Computed values

Formula, Space group, Method, Elastic stiffness constant C44 [GPa], Hill-averaged Poisson ratio
Ta2Nb4VN7, P-6m2, SevenNet-0 (machine-learned potential), 109.2, 0.321